{"formula": "InGaAlN3", "sg": "P2_1", "case": "(1 0 0) facet, 14.7 Å thick layer", "xc": "HSE06@PBE", "electron affinity (EA) [eV]": 3.76}
{"formula": "zinc-blende AlP", "case": "(1 1 0) facet, 5.8 Å thick layer", "xc": "PBEsol+D3(BJ)", "electron affinity (EA) [eV]": 5.48}
{"formula": "BiSbSeTe2", "sg": "R3m", "case": "sheet, 2-layer slab", "xc": "DFT (LDA)", "remark": "doubtful", "electron affinity (EA) [eV]": 5.18}
{"formula": "In3Ga2P3As2", "sg": "R3m", "case": "(11-20) surface, 8.2 Å film", "xc": "DFT-PBEsol", "electron affinity (EA) [eV]": 4.00}